methylated amorphous SiO2 with 2.8 Si-CH3/nm² and 1.4 OH/nm² (model of SiOCH), bis(ethylcyclopentadienyl)ruthenium adsorbed on a full inhibitor layer of HCOOH (bound by HCOOH + OH* → CHO2* + H2O; 1.4 per nm²), less one molecule per cell,, 1.45 nm² cell by transition-state theory on ωB97M-V//r2SCAN+rVV10 (remark: not checked against measurements; one patch of a glass that a learned potential made; the slab may have a lower form; with estimated vibrations) -> Arrhenius desorption activation energy of the intact molecule at 250 °C 0.63 eV, log10 of the molecular desorption rate constant in s⁻¹ at 150 °C 10.7, log10 of the molecular desorption rate constant in s⁻¹ at 250 °C 12.2